Simulation summary

With transition-state theory on rev-vdW-DF2 on r²SCAN+rVV10 geometries, we obtain for one H2O molecule in Al2O3 glass (remark: not checked against measurements; a learned potential made the glass; may hold only below about 10^-6 Pa; for the intact gas, which may also react with the glass; may be too low, as a cell with no path isn't counted; uncertain by an order of magnitude or more; a real film may be far more permeable; in some cells the gas reacts beyond the saddle, or a lower path may be missing) a log10 of the permeability in mol/(m s Pa) (dilute gas, 25 °C, median from one cell) of -56.4.

With HSE06-D3(BJ)//r²SCAN+rVV10 with a CCSD(T) cluster correction, we obtain for the reaction SiH2(g) + Cl* → SiH2Cl* (insertion in a surface bond) at a surface Si atom on chlorine-covered silicon (110) surface (1.25 nm² simulation cell) (remark: not checked against measurements; includes the strain of a crowded layer) an Ea from the adsorbed state of 0.47 eV and a ΔE‡_rev of 2.58 eV.

With harmonic transition-state theory on RPBE//rev-vdW-DF2, we obtain for *SiCl2I → *SiCl2 + *I on NbSi2(10-12) (Si-terminated) a log10 of the forward rate constant in s⁻¹ at 200 °C of 11.6, a log10 of the forward rate constant in s⁻¹ at 300 °C of 11.8, a log10 of the forward rate constant in s⁻¹ at 400 °C of 11.9 and a log₁₀(k_−1/s⁻¹), reverse step, per site with θ = 1 for each reacting adsorbate, T = 300 °C of 7.4.

With PBE0-D3(BJ)//ωB97X-D3(BJ), we obtain for the gas-phase ion-pair formation e⁻ + InMe(OH2) → In(OH2)⁺ + CH3⁻ + e⁻ (remark: not checked against measurements) a thermodynamic threshold energy at 0 K of 7.38 eV.

With rev-vdW-DF2, we obtain for NH2 on NH/Mo(110) at a precoverage of 12.5 NH/nm² (periodic surface cell of 1.12 square nanometres) a net Bader charge of the adsorbate of -0.49 e, a work-function difference between the surface with and without the adsorbate of -0.08 eV and a highest harmonic wavenumber of the adsorbate of 3393 cm^-1.

With HSE06, we obtain for SrPtIn2 (Cmcm) (r2SCAN structure, axes a < c < b) a ballistic conductance per unit area across the (001) plane of 0.480 ×10¹⁵ S/m², a ballistic conductance per unit area across the (100) plane of 0.404 ×10¹⁵ S/m², a ballistic conductance per unit area across the (010) plane of 0.301 ×10¹⁵ S/m², a ballistic conductance per unit area across the (110) plane of 0.392 ×10¹⁵ S/m², a ballistic conductance per unit area across the (101) plane of 0.414 ×10¹⁵ S/m² and a ballistic conductance per unit area across the (011) plane of 0.447 ×10¹⁵ S/m².

Calculations on Ti on the Al site at the Σ3 (112)[1-10] symmetric tilt grain boundary of CsCl-type RuAl (solute coverage of 1.15 nm⁻²) with r²SCAN + Landauer transport (remark: this method missed its lab check on pure metals' clean boundaries; may not be converged) yield an added area-specific resistance vs. the undoped boundary of 0.015 fΩ m², an ASR (area-specific resistance) of 0.670 fΩ m², a R̄ of 47.7 % and a G/A (Landauer) of 0.7121 ×10¹⁵ S/m².

With harmonic transition-state theory on optB88-vdW//rev-vdW-DF2, we obtain for the elementary step Rh(C2H5)F5* + * → Rh(C2H4)F5* + H* on Rh(111) (remark: the same calculation in rev-vdW-DF2 missed its lab check on barriers; further bonds break past the saddle) a log10 of the forward rate constant in s⁻¹ at 200 °C of 3.2, a log10 of the forward rate constant in s⁻¹ at 300 °C of 4.8, a log10 of the forward rate constant in s⁻¹ at 400 °C of 6.0 and a log₁₀(k_−1/s⁻¹), reverse step, per site with θ = 1 for each reacting adsorbate, T = 300 °C of 2.6.

Calculations on an O atom (bonded to 2 In and 2 Zn; 3.78 Å from the defect) at an O vacancy holding one H (charge -1; as H on metal; the missing O was bonded to 1 In and 2 Zn; nearest metals In at 1.7 Å, Zn at 1.8 Å, Zn at 1.9 Å, Zn at 2.5 Å and Zn at 3.2 Å) in low-density amorphous InGaZnO4 (5.24 g/cm³) with r2SCAN (remark: not checked against measurements; a learned potential made the glass; metals trap two of the electrons, and in HSE06 such forms are almost never as stable as charge +1; without the cell's charged background, about 0.2 eV higher per unit of positive charge; with the core hole its sign may differ) yield an initial-state ΔBE(O 1s) vs. the O mean in the defect-free film of -0.58 eV and an O 1s binding energy shift without final-state effects, relative to the same atom in the absence of the defect of -0.13 eV.

Calculations on a freestanding (001)-oriented film of GeO2 in the α-PbO2 structure (Pbcn, 4 cation layers thick) (4.3 x 5.3 x 4.8 Å reference cell for hkl, uncovered surfaces) with r²SCAN+rVV10 (remark: not checked against measurements; it may have no barrier to the lower form; only metastable; the k-mesh can miss a band edge) yield an ionisation energy (mean of both faces) of 8.13 eV, a mean electron affinity of the two faces of 6.13 eV and a calculated VBM–CBM gap (counting any surface states) of 2.00 eV.

With r²SCAN with spin–orbit coupling + Boltzmann transport with a constant mean free path, we obtain for Ir4Si5 (P21/m) (DFT-r2SCAN optimised structure, b0 < a0 < c0) (remark: the same calculation in r2SCAN missed its lab check; so anisotropic that a polycrystal's value can lie far from the mean) a Hall carrier density at 295 K from the absolute value of the average Hall coefficient of 1.39 ×10²² cm⁻³ and a Hall mobility per nm of mean free path at 295 K of 1.54 cm²/(V s).

With r²SCAN+rVV10, we obtain for the P21/c polymorph of ZrO2 with an overall cation-site La occupancy of 12.5%, a compensating O-site vacancy fraction of 3.12% and the dopants ordered to fill contiguous cation planes one at a time, perpendicular to the polar polymorph's c axis (Zr28La4O62 cell at its equilibrium lattice parameters) (remark: not checked against measurements) an average high-frequency dielectric constant ε∞ of 4.81.

Calculations on the reaction Hf(MeCp)2Me(OMe) → Hf(MeCp)2(OMe)* + Me* (Hf(MeCp)2Me(OMe) = methoxo(methyl)bis(methylcyclopentadienyl)hafnium) at a full inhibitor layer of butanal (bound by butanal → C4H7O* + ½ H2; 3.8 per nm²) on bare Ru(0001) slab (1.57 nm² periodic slab model) with r²SCAN+rVV10 yield a d(Hf–C) of the reacting pair at the TS of 3.16 Å and a d(C–Ru) of the reacting pair at the TS of 2.31 Å.

With HISS + one-dimensional multiphonon theory with HSE06 coupling, we obtain for interstitial H next to interstitial H in 4H-SiC (P63mc) (net spin 1 μB at charge -1 and 0 μB at charge -2) (remark: one charge is never the lowest (negative U); the pair isn't bound at some charges; such values missed their lab check badly, and real capture can be far faster) a direct multiphonon-emission cross section for conduction-band electron capture at room temperature, q = -1 of 9.1e-19 cm².

Calculations on the gas-phase ion-pair formation e⁻ + IrCp(NCMe) → Ir(NCMe)⁺ + Cp⁻ + e⁻ (NCMe: acetonitrile) with B2GP-PLYP-D3(BJ)//ωB97X-D3(BJ) (remark: not checked against measurements) yield a thermodynamic threshold energy at 0 K of 8.77 eV.

Calculations on Al3Pd5 (Pbam) (geometry optimized at the r²SCAN level, axis convention c < a < b) with HSE06 + Boltzmann transport with a constant mean free path (remark: not checked against measurements) yield a transverse orbital magnetoresistance ratio averaged over three axes for field times mean free path of 100 T nm of 2.4 %, a transverse orbital magnetoresistance ratio averaged over three axes for field times mean free path of 1000 T nm of 51 %, an orbital Δρ/ρ (B ∥ I, three-axis average, Bℓ = 100 T nm) of 1.6 % and an orbital Δρ/ρ (B ∥ I, three-axis average, Bℓ = 1000 T nm) of 23 %.

With r²SCAN+rVV10, we obtain for the etch step (*N)2(*NH)Si(NH2) + HF(g) → (*N)2(*NH)SiF + NH3(g) (HF replacing NH2, with a neighbouring group of the surface as the proton's relay) on amorphous Si3N4 with NH2 and NH surface densities of 4.3 and 4.3 nm⁻² (Si site with initial Si-N bond lengths of 1.71, 1.71, 1.81 and 1.85 Å, cleavage of the 1.71 Å bond, 1.16 nm² surface cell) (remark: this method missed its lab check on barriers; its edge-sharing tetrahedra may be unusually reactive; one patch of a glass that a learned potential made; one site of one small amorphous model; other bonds change too; the surface is metastable, as it has a lower form) an activation barrier (from an intermediate) of 1.38 eV, an ETS (relative to separated reactants) of 0.34 eV and an activation energy Ea of the reverse reaction from an intermediate of 1.79 eV.

With B3LYP-D4/C-PCM, we obtain for the first transition state for Si–O bond cleavage in Si(OSiH3)F2-OSiH3 (SiO2 cluster model) by HF in water (2 further explicit waters, etchant at 1 mol/L, associative path; at this point: Si-F forms and H transfer) a distance between the central Si and the leaving O of 1.612 Å, an unsigned wavenumber of the imaginary mode of 216 cm^-1, a Si-F distance (forming bond) of 2.231 Å and an angle θ between the incipient bond and the bond to the leaving group (LG) of 81 °.

Calculations on t-phase HfO2 (space group P42/nmc) with 6.25 cation% In and 6.25 cation% Ta (σ = 0, single SQS configuration, Hf28In2Ta2O64) with r2SCAN (remark: the same calculation in r2SCAN+rVV10 missed its lab check) yield a relative energy (polar Pca2_1 phase = 0) of 70.9 meV per formula unit.

Calculations on the gas-phase reaction PF2 → PF + F with PBE0-D3(BJ) yield a P-F bond length to the leaving ligand in the reactant of 1.585 Å, a cumulative Wiberg-Mayer bond order of the leaving ligand to the remaining fragment of 0.80, a relaxed force constant of the bond that breaks of 503 N/m, a Bader charge of the leaving ligand in the reactant of -0.81 e and a bond snapping energy (electronic, unrelaxed fragments) of 493 kJ/mol.

With HSE06 ΔSCF on r²SCAN+rVV10 geometries, we obtain for a surface O atom (bonded to 3 La, and to Hf of the adsorbate; 0.5 Å above the adsorbate-free surface's top heavy atom) beside the adsorbed product of the step HfCl4 → HfCl3* + Cl* on bare h-La2O3(0001) (at a coverage of 0.83/nm²) (remark: its lab check passed, but had no case like this; the substrate's O line converged slowly; the product may have lower forms; a little less sure, as it converged slowly) an O 1s BE shift from the substrate signal of 1.13 eV.

With r²SCAN on r²SCAN+rVV10 geometries, we obtain for a freestanding (011)-oriented HfO2 thin film 8 cation layers thick, cut from the ferroelectric orthorhombic Pca2_1 phase (polar axis along c, each face with 1 × (2 N substituted for 3 O) per 37 Å² surface cell) (remark: not checked against measurements; includes the effect of the field from its faces' net charge) an area-normalized excess energy ΔE/2A (average of both faces, relative to the crystal and free NH3 and H2O at 0 K) of 3.760 J/m^2 and a ΔE vs. bulk m-phase (P21/c) and free NH3 and H2O at 0 K of 1151.1 meV per cation.

With r²SCAN-D4/SMD//B3LYP-D4, we obtain for the cleavage of the Ga–O bond in the Ga(OH)2(H2O)–OIn(OH)2(H2O) cluster (a model of In, Ga, Zn or Sn oxide, e.g. IGZO or ITO) by aqueous HF (3 added explicit waters, c(etchant) = 1 mol/L, via initial addition of the new group to the metal) (remark: this method missed its lab check; the metal has fewer neighbors than in many solids, so may react far more easily than its film; the metal may hold too few waters; ωB97M-V's barriers on metals are below measured ones; forms with a further bridge, which can be much lower, were left out) a largest free energy barrier at 25 °C measured from the reactants or any preceding minimum of 29.9 kJ/mol and a base-10 logarithm of the per-bond Eyring rate in s⁻¹ at 25 °C and an etchant concentration of 1 mol L⁻¹ of 7.6.

With HISS, we obtain for an O vacancy near the interface of amorphous Al2O3 on amorphous InGaZn4O7 (3.7 Å into the amorphous InGaZn4O7 from interface 1, at a site bonded to 1 In + 3 Zn) (remark: one site in one model; shallow levels aren't counted; a lower structure may be missing) a thermodynamically stable charge state with EF at the valence band maximum of amorphous InGaZn4O7 of 2 e and a stable charge q with the Fermi energy at the amorphous InGaZn4O7 conduction-band edge of 0.00 e.